Calculated properties

Na2RaSnSe4 (I-42m, #121) | PET-MAD-S 1.6 (machine-learned potential) | cell volume per atom: 31.5 Å³/atom